First-principles data

| Formula | Symmetry | Theory | Electronic DOS at the Fermi energy [per eV per atom] |
|---|---|---|---|
| Y4Ta2In3C3 | C2/c | DFT-r2SCAN | 0.35 |